S substituting for Sc at the Σ5 (210)[001] symmetric tilt grain boundary in L12 Al3Sc, 0.89 solute atoms/nm²; r2SCAN (remark: not checked against measurements); segregation energy at the most favourable site relative to the corresponding bulk Al3Sc site, negative if bound: -1.31 eV